Calculated properties

1. carbon interstitial near the heterointerface of an amorphous HfO2 film on amorphous InGaZn4O7, located 0.4 Å inside the amorphous HfO2 layer from interface 2, coordinated by 3 O at charge +4 and by 2 O + 1 Zn at charge +2: HSE06 (remark: one site in one model; one charge is only metastable; not converged with the cell's size; its depth differs with its charge; this method missed its lab check) thermodynamic transition level ε(+4/+3) relative to the valence band maximum of amorphous InGaZn4O7 4.19 eV, (+4/+3) charge transition level below the CBM of amorphous InGaZn4O7 -1.71 eV, thermodynamic transition level ε(+4/+3) relative to the valence band maximum of amorphous HfO2 4.19 eV, (+4/+3) charge transition level below the CBM of amorphous HfO2 1.36 eV, thermodynamic transition level ε(+4/+2) relative to the valence band maximum of amorphous InGaZn4O7 3.14 eV, (+4/+2) charge transition level below the CBM of amorphous InGaZn4O7 -0.67 eV
2. silver interstitial near the heterointerface of an amorphous Al2O3 film on amorphous InGaZn4O7, located 0.1 Å inside the amorphous InGaZn4O7 layer from interface 1, coordinated by 4 O at charge +3 and by 4 O + 1 Zn at charge +1: HSE06 (remark: one site in one model; the glass itself may hold the carrier; not converged with the cell's size; its depth differs with its charge) thermodynamic transition level ε(+3/+2) relative to the valence band maximum of amorphous InGaZn4O7 0.55 eV, (+3/+2) charge transition level below the CBM of amorphous InGaZn4O7 1.93 eV, thermodynamic transition level ε(+3/+2) relative to the valence band maximum of amorphous Al2O3 0.40 eV, (+3/+2) charge transition level below the CBM of amorphous Al2O3 5.04 eV